Calculated properties

We ran DFT (LDA) on trigonal SnZn₈Mg₃ (space group P3m1, no. 156) and found that its mean density of states in a window of roughly ±0.4 eV centred on E_F is 0.289 states/eV per atom.
We ran DFT (PBEsol) on S substituting for Se (site 1 of 2) in MgScSe2 (space group R3m) (1 in 14) and found that its mean density of states in a window of roughly ±0.4 eV centred on E_F is 0.503 states/eV per atom.
When monoclinic Sc₅AsTe₅ (space group C2/m, no. 12) is calculated with DFT (r2SCAN), the mean density of states in a window of roughly ±0.4 eV centred on E_F is 0.389 states/eV per atom.
When Be on the Co site in C15 Co₂Nb (1 in 16) is calculated with vdW-DF3-opt1, the mean density of states in a window of roughly ±0.4 eV centred on E_F is 1.433 states/eV per atom.
We ran r2SCAN+rVV10 on triclinic Zn₁₁NiMg (space group P-1, no. 2) (remark: doubtful: the k-mesh, or the interpolation on it, may be too coarse) and found that its mean density of states in a window of roughly ±0.4 eV centred on E_F is 0.275 states/eV per atom.
We ran HSEsol on tetragonal MoNbO₅ (space group P4/nmm, no. 129) and found that its mean density of states in a window of roughly ±0.4 eV centred on E_F is 0.243 states/eV per atom.
When I substituting for S (next to 2 Cu and 2 Ge) in Cu2GeS3 (space group Imm2) (1 in 15) is calculated with hybrid DFT (HSE06), the mean density of states in a window of roughly ±0.4 eV centred on E_F is 0.090 states/eV per atom.
When a neutral Bi-on-As antisite in HgBiAs (space group P3m1) (27-atom cell) is calculated with r2SCAN+SOC, the mean density of states in a window of roughly ±0.4 eV centred on E_F is 0.270 states/eV per atom.
We ran r2SCAN+rVV10 on TiPtAl5 (space group P4/mmm) and found that its mean density of states in a window of roughly ±0.4 eV centred on E_F is 0.443 states/eV per atom.
When a neutral Si vacancy (site 4 of 8) in GeSi4C2 (space group Cm) (42-atom cell) is calculated with DFT (r2SCAN), the mean density of states in a window of roughly ±0.4 eV centred on E_F is 0.154 states/eV per atom.
We ran DFT (PBEsol) on W3TaNb2Pt6 (space group C2/m) and found that its mean density of states in a window of roughly ±0.4 eV centred on E_F is 0.661 states/eV per atom and its ΔH_mix relative to WNbPt₂ (Cmmm) and WTaPt₂ (Cmmm) is -0.893 meV/atom.
When Ba on the Sr site (site 2 of 2) in rhombohedral BiSr₃O₆ (space group R-3, no. 148) (16.7% Ba) is calculated with DFT (PBEsol), the mean density of states in a window of roughly ±0.4 eV centred on E_F is 1.021 states/eV per atom.
We ran hybrid DFT (HSE06) on a neutral Nb self-interstitial in tetragonal Au₂MnNb (space group P4/mmm, no. 123) (32-atom cell) and found that its mean density of states in a window of roughly ±0.4 eV centred on E_F is 0.480 states/eV per atom, its spin polarization near the Fermi level is -4.89 %, its net magnetic moment of the simulation cell (spin only) is 0.740 μ_B and its maximum site-projected spin moment is 4.394 μ_B.
When the neutral H interstitial in tetragonal InAuPd₂ (space group P4/mmm, no. 123) (32-atom cell) is calculated with r2SCAN+SOC, the mean density of states in a window of roughly ±0.4 eV centred on E_F is 0.199 states/eV per atom.
We ran DFT (PBEsol) on monoclinic Sn₃Ag₇Pd₅Sb (space group Pm, no. 6) and found that its mean density of states in a window of roughly ±0.4 eV centred on E_F is 0.381 states/eV per atom.
When a neutral Mo self-interstitial in orthorhombic Mo₂TiWS₈ (space group Pmm2, no. 25) (24-atom cell) is calculated with rVV10 (remark: doubtful: the cells may differ in a second way, such as a distortion that only some of them made, so their differences needn't come from the stated change), the mean density of states in a window of roughly ±0.4 eV centred on E_F is 0.362 states/eV per atom.